r2SCAN+rVV10//rev-vdW-DF2 gives the reaction Rh(MeCp)(chd)* → Rh(cyclo[CH2CHCHCHCHCH])(MeCp)* + H* on Rh(111) precovered with 1.3 (MeCp) per nm² (1.57 nm² cell, chd: 1,3-cyclohexadiene) (remark: the same calculation in rev-vdW-DF2 missed its lab check on clean surfaces' barriers; the slab's lower magnetic state isn't used) an ETS − EIS, with the adsorbed reactant as initial state of 0.66 eV and a transition-state energy relative to that on the clean surface, both referenced to the gas phase of 0.28 eV. optB88-vdW//rev-vdW-DF2 gives the loss of one O atom from adsorbed RuOF4 to the Ru(0001) surface, leaving RuF4* and O*, at a hydrogen precoverage of 11.8 atoms per nm² (1.02 nm² cell) (remark: the same calculation in rev-vdW-DF2 missed its lab check on clean surfaces' barriers) an ETS − EIS, with the adsorbed reactant as initial state of 0.34 eV, a transition-state energy referenced to the vapor-phase reactant of -2.78 eV and a transition-state energy relative to that on the clean surface, both referenced to the gas phase of 1.86 eV. r2SCAN+rVV10//rev-vdW-DF2 gives BH3* → BH2* + H* on Mo(321) precovered with 3.0 (CH3)3CN/nm² (in-plane cell area 1.67 nm²) (remark: the same calculation in rev-vdW-DF2 missed its lab check on clean surfaces' barriers; the layer rearranges into a lower form than its reference; the layer has a lower arrangement that the search missed; counts from the reactant's rearranged layer; the search may have missed a lower arrangement of the layer) an ETS − EIS, with the adsorbed reactant as initial state of 0.01 eV and a reverse reaction barrier with respect to separately adsorbed products of 0.79 eV. r2SCAN+rVV10//rev-vdW-DF2 predicts that cleavage of N2H4* to 2 NH2* on Ir(111) at 1.2 EtCp nm⁻² precoverage (in-plane cell area 1.61 nm²) (remark: the same calculation in rev-vdW-DF2 missed its lab check on clean surfaces' barriers) has an ETS − EIS, with the adsorbed reactant as initial state of 0.40 eV and a reverse reaction barrier with respect to separately adsorbed products of 1.60 eV.